DFT results

According to DFT (PBEsol), monoclinic Ta₂ZrTiSi₄ in Pm has a D(E) averaged from about 0.2 eV below to about 0.2 eV above E_F of 0.477 states/eV per atom.
According to DFT (PBEsol), rhombohedral Y₂ScNi₉ in R3̄m (4.5 GPa) has an a-axis lattice constant of 4.783 Å, a lattice parameter c of 23.81 Å, a mass per unit volume of 7.929 g/cm^3, an average nearest-neighbor distance of 2.473 Å, a shortest Ni–X distance (X in the first shell) of 2.371 Å and a maximum distance from Ni to its first-shell neighbors of 3.075 Å.